{"formula": "WMo3 intermetallic", "sg": "No. 123", "case": "(110) face, film 9.0 angstroms in thickness", "xc": "DFT-PBE", "density of states within about 0.2 eV of the Fermi level [states/eV per atom]": 0.910}
{"formula": "Ti2CN(10-10) surface", "sg": "No. 166", "case": "film 3.5 angstroms in thickness", "xc": "DFT-r2SCAN", "density of states within about 0.2 eV of the Fermi level [states/eV per atom]": 0.337}
{"formula": "BaCuO2 (barium cuprate)", "sg": "No. 63", "case": "(001) face, film 6.0 angstroms in thickness", "xc": "DFT-r2SCAN", "density of states within about 0.2 eV of the Fermi level [states/eV per atom]": 0.897}
{"formula": "hcp nickel(0001) surface", "sg": "No. 194", "case": "film 4.0 angstroms in thickness", "xc": "WC", "density of states within about 0.2 eV of the Fermi level [states/eV per atom]": 1.777, "spin polarisation near the Fermi level [%]": -79.69, "largest spin moment on one atom [μB]": 0.697}
{"formula": "niobium tungsten silicide (NbWSi4)", "sg": "No. 11", "case": "(010) face, film 9.1 angstroms in thickness", "xc": "DFT-PBEsol", "density of states within about 0.2 eV of the Fermi level [states/eV per atom]": 0.561}
{"formula": "Ta2NbCN2", "sg": "No. 38", "xc": "DFT (LDA)", "density of states within about 0.2 eV of the Fermi level [states/eV per atom]": 0.235}
{"formula": "MoSi2 (molybdenum disilicide)", "case": "(001) slab, with a thickness of about 8 Å", "xc": "optB86b-vdW", "density of states within about 0.2 eV of the Fermi level [states/eV per atom]": 0.471}
{"formula": "B19 MoIr", "sg": "No. 51", "xc": "WC", "density of states within about 0.2 eV of the Fermi level [states/eV per atom]": 0.702, "mean Fermi velocity [10⁵ m/s]": 5.514}
{"formula": "platinum silicide (PtSi4)", "sg": "No. 125", "case": "(101) face, film 3.6 angstroms in thickness", "xc": "BLYP", "remark": "doubtful", "density of states within about 0.2 eV of the Fermi level [states/eV per atom]": 0.254}
{"formula": "TaPbPCl", "sg": "P3m1", "case": "sheet, 1 layer", "xc": "rSCAN", "remark": "doubtful", "density of states within about 0.2 eV of the Fermi level [states/eV per atom]": 0.331}
{"formula": "AgAl", "sg": "P2/m", "case": "(100) surface, 8.6 Å film", "xc": "PBEsol+D3(BJ)", "density of states within about 0.2 eV of the Fermi level [states/eV per atom]": 0.404}
{"formula": "B33 ZrNi", "sg": "Cmcm", "case": "(001) surface, 6.1 Å film", "xc": "DFT-PBE", "density of states within about 0.2 eV of the Fermi level [states/eV per atom]": 1.120}
{"formula": "TaRuNiAl", "sg": "P4mm", "case": "(110) surface, 6.4 Å film", "xc": "DFT-PBE", "density of states within about 0.2 eV of the Fermi level [states/eV per atom]": 0.847}
{"formula": "cubic vanadium carbide", "xc": "DFT-PBEsol", "density of states within about 0.2 eV of the Fermi level [states/eV per atom]": 0.567, "mean Fermi velocity [10⁵ m/s]": 4.647}
{"formula": "TiNbRu2 intermetallic", "sg": "No. 123", "case": "(110) face, film 6.5 angstroms in thickness", "xc": "DFT-PBEsol", "density of states within about 0.2 eV of the Fermi level [states/eV per atom]": 0.791}
{"formula": "hafnium titanium carbide (HfTiC)", "sg": "No. 160", "case": "(11-20) face, film 4.7 angstroms in thickness", "xc": "DFT (LDA)", "density of states within about 0.2 eV of the Fermi level [states/eV per atom]": 1.098}